Computed values

With r2SCAN+SOC, we obtain for a (001) slab of Ge1 Pt1 Zr1 [Pnma, #62] (3.8 Å slab) a work function of 3.71 eV.
With HSE12, we obtain for a (11-20) slab of Be6 Ni1 Zn1 [R-3m, #166] (9.2 Å slab) a work function of 5.13 eV.